crystal & symmetry & case & theory & smallest ħω of the three localized F modes in a rigid host lattice [meV] & F LVM energy (middle of 3 modes, fixed host) [meV] & ħω_max of the three F modes (fixed host) [meV] \\
\hline
tantalum disilicide & #180 & bound F–vacancy pair, with the vacancy on the Si site,, 1 Si and 1 Ta around the fluorine atom & r2SCAN meta-GGA & 31 & 38 & 41 \\